{"compound": "MgAl2Se4", "space_group": "P-42m", "method": "PET-OMAD-S (machine-learned potential)", "formation energy [eV atom⁻¹]": -0.93}
{"compound": "LiNaTa2Se6", "space_group": "Amm2, orthorhombic", "method": "PET-OMat-S (machine-learned potential)", "remark": "doubtful: it relaxed to a cell whose proportions differ from the given one's by over 8%", "formation energy [eV atom⁻¹]": -0.71}
{"compound": "Lu2NiIrAl4", "space_group": "Amm2, orthorhombic", "system": "1 + 1 superlattice", "method": "DFT (r2SCAN)", "electronic DOS in a window of about ±0.4 eV centered on the Fermi energy [states/eV per atom]": 0.453}
{"compound": "Mn2FeGe", "space_group": "F-43m, cubic", "method": "DFT (PBEsol)", "remark": "doubtful: the average over energy may be far from the value at the Fermi level itself, and can even change the other way", "DOS spin polarization near E_F [%]": 61.77}
{"compound": "CdI2-type SiS2", "space_group": "P-3m1", "lab value": "SiS2 (Ibam): formation enthalpy -250.6 kJ/mol (298 K)", "method": "r2SCAN+D3(BJ)", "formation energy [eV atom⁻¹]": -0.74}
{"compound": "PtMg3", "space_group": "Pm-3m, cubic", "method": "DFT (PBEsol)", "highest Γ-point phonon frequency of the simulation cell [cm-1]": 338.9, "ν (Hill average)": 0.288, "longitudinal wave velocity of the polycrystalline aggregate [km/s]": 4.559, "polycrystalline transverse sound velocity [km/s]": 2.486, "Debye temperature from elastic wave velocities [K]": 318.0}
{"compound": "CrWMn2O8", "space_group": "C2/m, monoclinic", "system": "2 + 2 superlattice", "method": "DFT (r2SCAN)", "largest local spin magnetic moment μ_spin [μ_B]": 4.291}
{"compound": "AlInSe2", "space_group": "Pmmn", "system": "2 + 2 superlattice", "method": "MACE-MPA-0 (machine-learned potential)", "formation energy [eV atom⁻¹]": -0.58}